Crystal  Symmetry  System  observed  Theory  Remark  Result
RbCsMgBrCl3  I4mm  +2% biaxial strain in the (001) plane  -  HSE06+BSE  -  binding energy E_bind of the lowest momentum-direct exciton 0.931 eV; spectral position of the lowest-energy bright exciton 4.850 eV; refractive index at λ = 589 nm from the Bethe–Salpeter equation 1.805
Ge3SeTe2  P3m1  -  -  HSE06  -  volume 26.1 Å³ per atom
MgHgPb2P4  I-4  -  -  LDA  -  theoretical Eg 0.00 eV
GaAl4P2As3  I-4m2  -1.5% uniaxial strain along [110]  -  r2SCAN  -  lattice parameter a 3.935 Å; c 28.10 Å; density ρ 3.545 g/cm3; average nearest-neighbor distance 2.412 Å; shortest Ga nearest-neighbour distance 2.385 Å; d_max from Ga to its first coordination shell 2.385 Å
CoNi2Cu  P4/mmm  on the lattice of CoPt2Cu  -  SevenNet-0 (machine-learned potential)  -  lowest optical phonon frequency at Γ (imaginary shown as negative) 62.30 cm-1
CaHf2Pt2  I4/mmm  -  -  PBEsol  -  elastic stiffness coefficient c33 160.9 GPa; elastic stiffness coefficient c44 33.34 GPa; Poisson's ratio (Voigt–Reuss–Hill average) 0.349; longitudinal acoustic velocity (polycrystalline average) 3.855 km s⁻¹; polycrystalline transverse sound velocity 1.858 km s⁻¹; Debye temperature from elastic wave velocities 221.3 K
BaCaHgSb2  Cmc21  -  -  SevenNet-0 (machine-learned potential)  -  bulk modulus K 30 GPa
TaTiRu6  P4/mmm  -  -  PBEsol  -  DOS near EF (about ±0.2 eV) 1.185 states/eV per atom; shear modulus (VRH average) 121.9 GPa; E_VRH 320.6 GPa; elastic stiffness coefficient c11 394.6 GPa; elastic stiffness coefficient c12 237.4 GPa; elastic stiffness coefficient c13 236.3 GPa
Sc4InGaN6  P2/m  -  -  HSE06  -  volume 11.2 Å³ per atom
Ca2GeO4  Pbam  -  -  DD-RSH-CAM  -  theoretical Eg 6.29 eV
Y2ScInN4  Cmmm  -  -  PBEsol  -  volume 13.2 Å³ per atom
pyrite-type ZnO2  -  -0.5% biaxial strain in the (110) plane  -  PBEsol  -  elastic strain energy 0.393 meV/atom; average in-plane stress (σxx + σyy)/2 (tensile > 0) -1.310 GPa
alpha-Li2O  -  +6.75% shear strain between [001] and [110]  unstrained Li2O (Fm-3m): band gap = 8.0 eV (single crystal)  r²SCAN+D3(BJ)  -  theoretical Eg 5.72 eV
Cd3HgS2Se2  R3m  +3% biaxial strain in the (10-10) plane, other dimensions held  -  r2SCAN  -  theoretical Eg 0.44 eV
CaCd3O4  Cmmm  -  -  LDA  doubtful: the gap is so narrow that the bands may be crossed or inverted  theoretical Eg 0.13 eV
Mg2SeTe  R-3m  -  -  WC  -  electron effective mass m* 0.23 m_e
TiNbSiC  P63mc  -  -  HSE06  -  theoretical Eg 0.00 eV
defect chalcopyrite CdAl2Se4  I-4  -  -  WC  doubtful: it includes the strain energy of another functional's geometry  E_f -0.80 eV atom⁻¹
GeSi3C3Sn  Cm  +1% biaxial strain in the (010) plane, other dimensions held  -  HSE06  -  theoretical minimum direct band gap 0.778 eV
Mo6IrCu  Pm-3  -  -  MACE-MPA-0 (machine-learned potential)  -  lowest optical phonon frequency at Γ (imaginary shown as negative) 48.11 cm-1
CdHgZn2Se4  P3m1  -  -  r²SCAN+D3(BJ)+SOC  -  theoretical minimum direct band gap 0.530 eV
AgGaSeTe  I212121  -  -  SevenNet-l3i5 (machine-learned potential)  -  E_f -0.37 eV atom⁻¹
TaRuCo  P63/mmc  +1.5% uniaxial strain along [0001]  -  r2SCAN  -  lowest optical phonon frequency at Γ (imaginary shown as negative) 93.38 cm-1
CaCuMnGe2  I-4m2  -  -  PBEsol  -  polycrystalline transverse sound velocity 2.799 km s⁻¹; Debye temperature from elastic wave velocities 359.0 K
Mg4OTe3  R3m  -  -  HSE06  -  theoretical minimum direct band gap 1.559 eV
CsNaCdO2  C2/m  -  -  AM05  -  volume 19.8 Å³ per atom
NaSr2AcTe2Se2  P2/m  +2% uniaxial strain along [010]  -  r2SCAN  -  lattice parameter a 7.929 Å; cell length b 4.646 Å; c 7.971 Å; density ρ 5.087 g/cm3; average nearest-neighbor distance 3.196 Å; shortest Se nearest-neighbour distance 3.190 Å
ScGe  Cmcm  -  -  HSE06  -  volume 19.0 Å³ per atom
CaPd2PSi  I4mm  -  -  RPA@r²SCAN  -  E_f -0.82 eV atom⁻¹
Hf2S  P63/mmc  -0.75% biaxial strain in the (0001) plane  -  rev-vdW-DF2  -  volume 19.0 Å³ per atom
AuAsO4  I-4  -  -  mBEEF  -  hole effective mass (harmonic mean over directions) 3.621 m_e
CsMg2Cd2P3  R-3m  -  -  LDA  -  hole effective mass (harmonic mean over directions) 0.153 m_e